Calculated properties

formula & symmetry & case & method & remark & result \\
\hline
pristine AlN (10-10) facet & - & F atom (in C4F3; bonded to C; F-C 1.30 Å) of reacted hexafluorobutadiene (split into 3 × F (on Al) and C4F3 (on Al and N)), surface coverage 1.08 nm⁻² & r²SCAN on r²SCAN+rVV10 geometries & other products may be lower & Bader charge of F (ground state) -0.63 e; Bader charge of F (with the core hole, counting its charge) 0.06 e; adsorbate's gain of Bader electrons with the core hole (which overstates the charge transfer) 0.46 \\
first transition state in the aqueous cleavage of the Si-O bond of Si(CH2CH2CF3)(CH3)2-OSiH3 (a cluster model of a silylated oxide or low-k film) by HF2⁻ & - & 3 further explicit waters, etchant at 1 mol/L, associative path; at this point: Si-F forms and 2 H transfers & B3LYP-D4/C-PCM & - & Si-O distance (bond to the leaving group) 1.785 Å; magnitude of the imaginary frequency 93 cm-1; Si-F distance (forming bond) 2.170 Å; angle between the forming bond and the bond to the leaving group 178 degrees \\
antiparallel vdW heterojunction of 1L MgCl$_2$ on 1L SnS$_2$ during interlayer slip from AbC-AcB to AbC-BaC & - & stacking sequence read from the bottom up, capital letters denote anions, lattice-matched by strain & optB86b-vdW & not checked against measurements & lattice constant 3.654 Å; change in the electrostatic potential step (vacuum above minus below) 6.6 mV; switchable 2D polarization (half the magnitude of the change in the vertical dipole per area) 0.029 pC/m; peak interlayer shear stress (out of AbC AcB stacking) 240 MPa \\
reactant complex of the gas-phase protolysis Al(CH3CH(CH3)O)(CH3O)(CH3) + CH3OH → Al(CH3CH(CH3)O)(CH3O)2 + CH4 & - & 2S+1 = 1 & ωB97M-V//ωB97X-D3(BJ) & not checked against measurements & enthalpy at 298 K relative to the separated reactants -91.4 kJ/mol \\
zinc-blende AlAs & F-43m & C on As's site next to a vacancy of As, charge +2, Cs symmetry, local vibrational mode: the 5th highest of 8, mostly of atoms other than the defect's C, in a phonon gap & DFT-r2SCAN & its lab check passed, but had no case like this; the structure may be metastable in r2SCAN & harmonic wavenumber 288 cm-1 \\
hydroxylated m-ZrO$_2$(-111) at a bridging OH coverage of 4.5 nm⁻² & - & C atom (bonded to H and 2 C; one of 5 alike) of intact adsorbed PhSH, surface coverage 0.75 nm⁻² & HSE06 ΔSCF on r²SCAN+rVV10 geometries & its lab check passed, but had no case like this; at best metastable, as a reacted form is lower & core-level C 1s binding energy (from the vacuum level of the adsorbate-free surface, calibrated to one measured line) 289.75 eV \\
F/Si(100)-(2×1) (1 ML, one F per dimer atom) & - & surface F atom (bonded to Si of the adsorbate; 0.2 Å above the adsorbate-free surface's top heavy atom) beside reacted Si(OEt)4 (split into C6H15FO3Si (with F from the slab, with no bond to the surface) and C2H5O (on Si)), surface coverage 0.85 nm⁻² & r²SCAN on r²SCAN+rVV10 geometries & other products may be lower & Bader charge of F (ground state) -0.86 e; Bader charge of F (with the core hole, counting its charge) -0.04 e \\
a-InGaZnO (In:Ga:Zn = 1:4:1) & - & O atom (bonded to 2 In and 1 Ga; 3.37 Å from the defect) at interstitial H (charge -1; as a hydroxyl; nearest metals Ga at 2.4 Å, Ga at 2.5 Å, In at 2.5 Å, Ga at 3.3 Å and Ga at 3.5 Å) & HSE06 on r²SCAN geometries & such values missed their lab check; a learned potential made the glass; the structure isn't a minimum in HSE06; metals trap two of the electrons, and in HSE06 such forms are almost never as stable as charge +1; includes a lasting rearrangement of the glass & quadrupole coupling C_Q of ¹⁷O 6.25 MHz \\
α-Al$_2$O$_3$ & - & point defect Ir$_{Al}$, charge -3, spin 1/2, about C1 symmetry, nucleus: O with 4 Al at 1.79 to 2.08 Å, 2.84 Å from the atom with the most spin & DFT-HSE06 & this charge is never the stable one & principal ¹⁷O hyperfine value (smallest in size) -6.10 MHz; principal ¹⁷O hyperfine value (middle in size) -6.35 MHz; principal ¹⁷O hyperfine value (largest in size) -12.7 MHz; core-polarization part of the isotropic ¹⁷O hyperfine coupling 1.16 MHz \\
CH$_3$CH$_2$I adsorbed on Mo(110) with a precoverage of 1.8 CH$_2$CHCHCH$_2$ nm⁻² & - & slab cell with a surface area of 1.12 nm² & rev-vdW-DF2 & the layer has a lower arrangement that the search missed & net Bader charge on the adsorbate -0.18 e; work function change on adsorption -0.43 eV; highest harmonic wavenumber of the adsorbate 3036 cm-1 \\
a free-standing (001) film of 6 cation layers cut from polar orthorhombic (Pca21) ZrO2 & - & polar axis c, 1×2 cell, with 2 × (OH⁻ added on the positive face and H⁺ added on the negative face), doped with 1 Al for Zr and 1 F for O per 53 Å² cell, dopants in the middle layers & r²SCAN on r²SCAN+rVV10 geometries & not checked against measurements; includes a rearrangement of a face & solution energy (taking up corundum and HF and giving off monoclinic ZrO2 and H2O) -0.315 eV per Al \\
Si$_3$N$_4$ on polar-face Al$_{0.25}$Ga$_{0.75}$N & - & N atom (bonded to 1 H at 1.02 Å and 2 Si at 1.69 to 1.72 Å; 2.8 Å from the defect's centre; 2.8 Å into the amorphous Si3N4 from the interface at the metal face (0001) of Al0.25Ga0.75N) at an N dangling bond (backed by two Si and one Ga) (charge -1; 1.1 Å into the amorphous Si3N4 from the interface at the metal face (0001) of Al0.25Ga0.75N) in a stack & PBEsol ΔSCF on HSE06 geometries & atoms' shifts narrowly missed their lab check; one small model of the interface; includes this model's interface dipole & core-level N 1s binding-energy shift (relative to the mean line inside the Al0.25Ga0.75N without the defect) -0.35 eV; initial-state part of the N 1s shift (relative to the mean line inside the Al0.25Ga0.75N without the defect) -1.18 eV; final-state (screening) part of the N 1s shift (relative to the mean line inside the Al0.25Ga0.75N without the defect) 0.83 eV \\
InGaZnO$_4$ & #10 & Li$_{Zn}$-N$_{O}$ pair, cation-ordered structure, O site coordinated by 2 Ga + 2 Zn, average distance 1.99 Å, total magnetic moment 1 μB for q = +3 and 2 μB for q = +2, metastable configuration for q = +2 & HISS & one charge is never the lowest (negative U); such values missed their lab check & relaxation energy (charge +3, from the geometry of charge +2) 1.65 eV; Huang Rhys factor (charge +3, from the geometry of charge +2) 57; effective phonon energy (charge +3, along the +3/+2 configuration coordinate) 26 meV; effective phonon energy (charge +2, along the +3/+2 configuration coordinate) 27 meV; emission width at 0 K (hole capture at charge +2) 0.54 eV \\
HfB2 & P6/mmm & Nb migration by the interstitial mechanism & RPBE on r²SCAN geometries & not checked against measurements; may not be converged with the cell's size & solution energy at the highest saddle (against bulk Nb) 15.40 eV \\
the aqueous cleavage of the Si-O bond of Si(OSiH3)(OH)2-OSiH3 (a cluster model of SiO2) by H3PO4 with H3O⁺ & - & 3 further explicit waters, etchant at 1 mol/L, its parts already together, associative path & ωB97M-V/SMD//B3LYP-D4 & this method missed its lab check & electronic energy of the first transition state relative to the separated reactants (Si-O forms) -19.5 kJ/mol; electronic energy of the first intermediate relative to the separated reactants (adduct) -26.2 kJ/mol; electronic energy of the second transition state relative to the separated reactants (H transfer) -15.2 kJ/mol; electronic energy of the second intermediate relative to the separated reactants (adduct) -18.7 kJ/mol; electronic energy of the third transition state relative to the separated reactants (Si-O breaks) -11.4 kJ/mol \\
amorphous In-Ga-Zn oxide (In:Ga:Zn = 3:1:1) & - & O atom (bonded to 3 In and 1 Ga at 1.82 to 2.39 Å), defect-free, quenched sample 8 & LAK on r²SCAN geometries & such values missed their lab check; a learned potential made the glass & quadrupole coupling C_Q of ¹⁷O -2.27 MHz \\
RuSi & Pm-3m & In migration by the vacancy mechanism, on Si's site, paired with a vacancy of Si & PBEsol on r²SCAN geometries & not checked against measurements; activation energies built on it missed their lab check & migration barrier (in all three dimensions) 2.34 eV; top of the highest hop in which the guest moves (above the lowest guest-vacancy pair) 2.34 eV \\
Si in place of one Ti atom 0.4 Å below the Si/Ti-terminated TiSi(210) surface & - & axes b < c < a & RPBE on rescaled rev-vdW-DF2 geometries & the same calculation in rev-vdW-DF2 missed its lab check on pure metals & substitution energy (Si taken from solid Si, Ti returned to solid Ti) 2.07 eV; segregation energy (from the like site 5.1 Å deep, negative if this site is favored) -1.74 eV \\
monoclinic HfO2(001) on amorphous SiO2 & - & Hf atom (bonded to 6 O at 1.91 to 2.20 Å; 6.0 Å from the defect's centre; 1.7 Å into the monoclinic HfO2 from the interface) at interstitial H (charge -1; 4.2 Å into the monoclinic HfO2 from the interface) in a stack & HSE06 ΔSCF & atoms' shifts narrowly missed their lab check; one small model of the interface; the frozen core made Hf's shifts 21% too large in test molecules & core-level Hf 4f binding-energy shift (relative to the same atom without the defect) -0.15 eV \\
the gas-phase ion-pair formation e⁻ + As(NHMe)3 → As(NHMe)2⁻ + NHMe⁺ (rearranged) + e⁻ & - & - & ωB97M-V//ωB97X-D3(BJ) & not checked against measurements & thermochemical threshold energy at 0 K 7.88 eV \\
aqueous conversion of [TaOF2(OH)2(H2O)]⁻ (distorted octahedral, singlet) to [TaF2(OH)4]⁻ (octahedral, singlet) & - & atom balance closed with H2O(liq) & LC-ωPBE-D3(BJ)/SMD//B3LYP-D4 with no outer waters & not checked against measurements & standard Gibbs energy change at 25 °C -2.5 kJ/mol \\
overall deposition reaction Ir(CH$_2$CHCH$_2$)(CO)$_3$(g) + 6 H$_2$O(g) → Ir(s) + 3 CO$_2$(g) + 3 CO(g) + 17/2 H$_2$(g) & - & - & r²SCAN+rVV10//rev-vdW-DF2 & this method missed its lab check, putting depositions too far uphill & electronic reaction energy 5.29 eV; reaction free energy with each gas at 1 bar (200 °C) -0.46 eV; reaction free energy with each gas at 1 bar (300 °C) -1.31 eV; reaction free energy with each gas at 1 bar (400 °C) -2.19 eV \\
fcc Co & - & point defect Cd$_{Co}$ & DFT-PBEsol & the same calculation in RPBE missed its lab check & isotropic principal value of the elastic dipole (positive if it expands the crystal) 11.6 eV \\
reaction Ni(iPr-dad)2* + O* → Ni(iPr-dad)* + CH3CH(CH3)NCH(O)CHNCH(CH3)CH3* on Ni(111) & - & iPr-dad: 1,4-diisopropyl-1,4-diazabutadiene & rev-vdW-DF2 & this method puts whole depositions too far uphill & reaction energy (each species adsorbed separately) 0.36 eV \\
pristine TiN (100) facet & - & Ti atom (in Cl3Ti; bonded to 3 Cl, and to N and Ti of the surface) of the adsorbed product of the step TiCl4 → TiCl3* + Cl*, surface coverage 0.86 nm⁻² & PBEsol ΔSCF on r²SCAN+rVV10 geometries & not checked against measurements; not fully relaxed in its magnetic state; the product may have lower forms; less sure for a transition metal in a compound & core-level Ti 2p3/2 binding-energy shift (relative to Ti bonded to 4 Cl in gaseous TiCl4, after adding the adsorbate-free surface's work function) -7.40 eV \\
breaking of the Al-As bond in a cluster model of AlAs, AlCl2(H2O)-AsH2, on reaction with OH⁻ in the aqueous phase & - & microsolvated by 3 additional H2O, c(etchant) = 1 mol/L, bond hydrolysis & ωB97M-V/SMD//B3LYP-D4 & this method missed its lab check; the metal has fewer neighbors than in many solids, so may react far more easily than its film; the metal may hold too few waters; ωB97M-V's barriers on metals are below measured ones & Gibbs energy barrier at 25 °C (largest rise from the reactants or any minimum reached first) 36.1 kJ/mol; log10 of the Eyring rate per bond in s⁻¹ (25 °C, 1 mol/L of etchant) 6.5 \\
amorphous In-Ga mixed oxide with a molar In-to-Ga ratio of 1:2 & - & O atom (bonded to 1 In and 2 Ga at 1.86 to 2.20 Å), quenched structure 8, no defects & r²SCAN with semicore states & such values missed their lab check; a learned potential made the glass & quadrupole coupling C_Q of ¹⁷O 2.90 MHz \\
AlN:Zn,Hf (16.7 and 16.7 cat%, respectively), layered hexagonal structure with the layers fixed flat & - & Al$_{32}$Zn$_8$Hf$_8$N$_{48}$ SQS supercell, one configuration, coherent with wurtzite (0001) at +1% biaxial strain & r²SCAN+rVV10 & - & effective coordination number of Al 3.6; mean bond length of Al 1.862 Å; effective coordination number of Zn 3.5; mean bond length of Zn 1.968 Å; effective coordination number of Hf 4.3; mean bond length of Hf 2.040 Å \\
P substituting for Al at the coincidence interface of RuAl(110) with Ta-terminated WC-type TaN(0001) & - & substituting on the most open Al site, one solute atom per 1.51 nm², matched at 6:10 surface cells, rotated by 24.7°, TaN strained by 1.6% and -0.5% & DFT-r2SCAN & not checked against measurements; an idealized interface, with no sites tried inside the TaN & segregation energy from a substitutional site in bulk RuAl (negative if bound) 0.29 eV \\
cubic Y$_2$O$_3$ & #206 & Al$_{Y}$-F$_{O}$ pair, most stable geometry for each charge state & DFT-HSE06 & the supercell may bias an open shell's anisotropy; not checked against measurements & change in formation energy at a hydrostatic volume change of -1.5% (charge 0) -147 meV; change in formation energy at -2% biaxial strain in the (001) plane in the most favourable orientation (charge 0) -225 meV; change in formation energy at -1% strain under uniaxial stress along [110] in the most favourable orientation (charge 0) -64 meV; change in formation energy at +1% strain under uniaxial stress along [110] in the most favourable orientation (charge 0) 11 meV \\
wurtzite ZnO & - & vacancy-assisted diffusion of substitutional Be on Zn sites, path: the lowest for long-range travel, charge -2 & DFT-r2SCAN & a rival form or path lies close; not checked against measurements & migration volume (positive if pressure raises the barrier) 7.5 Å³; slope of the migration barrier with tensile biaxial strain in the (001) plane -97 meV/%; slope of the migration barrier with tensile strain under uniaxial stress along [100] (minimum over orientations) -41 meV/%; slope of the migration barrier with tensile strain under uniaxial stress along [100] (maximum over orientations) -18 meV/% \\
InAl$_3$As$_4$ & #215 & point defect Zr$_{In}$, ordered phase of the alloy & DFT-r2SCAN & - & Bader charge of the Zr atom (defect charge +1) 1.81 e \\